Computed values

| Crystal | Symmetry | Case | Method | Surface energy [J/m2] |
|---|---|---|---|---|
| Cd₂SeTe | R3m, No. 160 | (112̄0) surface plane, 9.1 Å film | bond-order (force field) | 0.62 |